{"formula": "Si3GeC4", "sg": "Amm2", "xc": "RPA@r²SCAN", "formation energy per atom [eV per atom]": -0.1}
{"formula": "Sr4PbS5", "sg": "I4/mmm", "xc": "GAM", "formation energy per atom [eV per atom]": -1.6}
{"formula": "RbAlSe2", "sg": "C2/c", "xc": "TPSS", "formation energy per atom [eV per atom]": -1.2}
{"formula": "SrMg6In2", "sg": "P4/mmm", "xc": "DFT-PBEsol", "formation energy per atom [eV per atom]": -0.2}